Simulation summary

We ran r2SCAN+D3(BJ)-ATM on a neutral oxygen vacancy (next to 2 Ir and 1 Ti) in TiIrO<sub>4</sub> [No. 31] (48-atom cell) (remark: doubtful: the average over energy may be far from the value at the Fermi level itself, and can even change the other way) and found that its density of states within about 0.4 eV of the Fermi level is 0.315 states/eV per atom.
We ran DFT-LDA on the (11-20) face of NaLiCuF<sub>6</sub> [No. 149] (5.0 Å film) (remark: doubtful) and found that its work function is 8.51 eV.
When a neutral tungsten-on-niobium antisite in NbWRuCo<sub>5</sub> [No. 25] (32-atom cell) is calculated with rev-vdW-DF2, the density of states within about 0.4 eV of the Fermi level is 0.947 states/eV per atom.
When the (10-10) face of NiWP<sub>2</sub> [No. 194] (11.5 Å film) is calculated with HSE06 hybrid DFT, the computed band gap is 0.00 eV.